DFT results

With transition-state theory on r²SCAN+rVV10, we obtain for the reaction [C2H3O2]* + MoCl5 → Cl* + [C2H3O2]MoCl4* at a full inhibitor layer of acetic acid (bound by AcOH + OH* → C2H3O2* + H2O; 4.1 per nm²), less one molecule per cell, on a-TiO$_{2}$ slab with 4.1 surface OH per nm² (1.46 nm² supercell, gas pressure 10 Pa) (remark: not checked against measurements; an unconfirmed saddle; one patch of a glass that a learned potential made; other bonds change too; the product can fall back, so it assumes a further step that takes 1 s; with estimated vibrations) a log10 of the net rate per site in s⁻¹, ignoring competing reactions (250 °C) of -10.0, a log10 of the net rate per site in s⁻¹, ignoring competing reactions (400 °C) of -10.9 and a log10 of the net rate per site in s⁻¹, ignoring competing reactions (550 °C) of -11.5. Calculations on Mo(N(CH3)2)4 adsorbed on Mo(110) precovered with 11.4 O per nm² (in-plane cell area 1.75 nm²) with rev-vdW-DF2 (remark: this method missed its lab check on clean surfaces; includes a transfer of charge that depends on the cell, and is probably overstated; an adsorbed state may be short-lived; it may split as it lands; the layer has a lower arrangement that the search missed) yield an adsorption energy (negative if bound) of -2.20 eV. With DFT-LDA, we obtain for calcium-doped Hf$_{0.5}$Zr$_{0.5}$O$_{2}$, monoclinic P21/c polymorph, 3.12% cation-site substitution, 1.56% of O sites vacant as compensation (polar-phase (111) in-plane lattice, ε$_{∥}$ = +2%, this phase in its lowest-energy epitaxial orientation, single quasirandom Zr$_{16}$Hf$_{15}$CaO$_{63}$ supercell) (remark: not checked against measurements) a shortest edge of the pseudocubic cell of 4.914 Å, a middle edge of the pseudocubic cell of 5.067 Å and a longest edge of the pseudocubic cell of 5.286 Å. Calculations on the reaction Ga* + CH3CN(g) → Ga(CH3CN)* at a top Ga atom (originally bonded to 3 F and 2 O) on fluorinated β-Ga$_{2}$O$_{3}$(010) with 11.6×10¹⁴ F/cm² (surface area of 1.37 nm² per cell) with RPBE//r²SCAN+rVV10 (remark: not checked against measurements; the surface is metastable, as it has a lower form) yield a reaction energy of the ligand's uptake of -0.73 eV. With DFT (r2SCAN), we obtain for an O atom (bonded to 2 In and 2 Zn; 3.51 Å from the defect) at interstitial H (charge -1; as a hydroxyl; nearest metals Ga at 2.4 Å, Ga at 2.5 Å, In at 2.6 Å, Zn at 3.0 Å and In at 3.1 Å) in non-crystalline In–Ga–Zn oxide with [In]:[Ga]:[Zn] = 5:1:3 (remark: not checked against measurements; a learned potential made the glass; it may ionize in a larger cell; metals trap two of the electrons, and in HSE06 such forms are almost never as stable as charge +1; includes a lasting rearrangement of the glass; without the cell's charged background, about 0.2 eV higher per unit of positive charge; with the core hole its sign may differ) an initial-state O 1s binding-energy shift (relative to its element's mean in the defect-free film) of 0.08 eV and an initial-state O 1s binding-energy shift (relative to the same atom without the defect) of -0.11 eV. With PBEsol ΔSCF on r²SCAN+rVV10 geometries, we obtain for a surface O atom (bonded to H and Si, and to Al of the adsorbate; donating an H bond to O; 0.1 Å below the adsorbate-free surface's top heavy atom) beside the adsorbed product of the step O-H* + AlCl3 → O-AlCl2* + HCl on α-cristobalite SiO$_{2}$(101) slab with single (Q3) silanols at a coverage of 4.9 nm⁻² (adsorbate coverage of 0.61 per nm²) (remark: its lab check passed, but had no case like this; the product may have lower forms) a core-level O 1s binding energy (from the vacuum level of the adsorbate-free surface, calibrated to one measured line) of 540.08 eV and a core-level O 1s binding-energy shift (relative to the substrate's own line) of 2.14 eV. Calculations on an In atom (bonded to 5 O; 3.17 Å from the defect) at an O vacancy (charge +2; the missing O was bonded to 3 In and 1 Zn; nearest metals Zn at 1.9 Å, In at 2.3 Å, In at 2.6 Å, In at 2.7 Å and In at 3.2 Å) in amorphous In-Zn oxide (In:Zn = 2:1) with HSE06 on r²SCAN geometries (remark: such values missed their lab check, which had only other elements; a learned potential made the glass) yield a quadrupole coupling C_Q of ¹¹⁵In of -249 MHz. Calculations on Rh_W point defect in suspended monolayer 2H-WS$_{2}$ with hybrid DFT (HSE06) (remark: such sites, shapes and spins missed their lab check) yield a net spin moment (charge 0) of 1 μB, a distance from the Rh atom to its nearest neighbour, S (charge 0) of 2.27 Å, a Bader charge of the Rh atom (charge 0) of 0.31 e, a net spin moment (charge -1) of 0.0 μB, a distance from the Rh atom to its nearest neighbour, S (charge -1) of 2.28 Å and a Bader charge of the Rh atom (charge -1) of 0.31 e. With transition-state theory on rev-vdW-DF2//r²SCAN+rVV10, we obtain for the reaction HfCl4 → HfCl3* + Cl* on bare NiAl(110) (0.92 nm² cell, gas at 10 Pa) (remark: this method missed its lab check on sticking probabilities; the product can fall back, so it assumes a further step that takes 1 s) a log10 of the net rate per site in s⁻¹, ignoring competing reactions (150 °C) of -4.1, a log10 of the net rate per site in s⁻¹, ignoring competing reactions (250 °C) of -3.8, a log10 of the net rate per site in s⁻¹, ignoring competing reactions (350 °C) of -5.1 and a log10 of the net rate per site in s⁻¹, ignoring competing reactions (450 °C) of -6.1. Calculations on an Ir dopant on a Ga site in ZnGaInO$_{4}$ in P2/m, monoclinic (chemically ordered cations, lowest-energy relaxed structure in each charge state) with DD-r²SCAN (remark: not checked against measurements) yield a relaxation volume (charge +2, Fermi level at the valence band top) of 9.8 Å³, a relaxation volume (charge +2, Fermi level at the conduction band bottom) of 17.2 Å³, a slope of the formation energy with tensile biaxial strain in the (001) plane (charge +2, Fermi level at the valence band top) of 31 meV/% and a slope of the formation energy with tensile strain under uniaxial stress along [100] (charge +2, Fermi level at the valence band top) of -12 meV/%. Calculations on Pt3Sb in I4/mmm (r2SCAN structure) with r²SCAN + Boltzmann transport with a constant mean free path (remark: this method missed its lab check; so anisotropic that a polycrystal's value can lie far from the mean) yield an apparent carrier density from the size of the mean Hall coefficient at 295 K of 0.415 ×10²² cm⁻³ and a Hall mobility at 295 K per nm of mean free path of 2.81 cm²/(V s). With harmonic transition-state theory on RPBE//rev-vdW-DF2, we obtain for the reaction NbCl3* → NbCl2* + Cl* on Si-terminated NbSi2(10-12) (remark: the surface itself rearranges) a log10 of the forward rate constant in s⁻¹ (200 °C) of 8.6, a log10 of the forward rate constant in s⁻¹ (300 °C) of 9.3, a log10 of the forward rate constant in s⁻¹ (400 °C) of 9.9 and a log10 of the backward rate constant in s⁻¹ (300 °C, per site at unit coverages) of 12.2.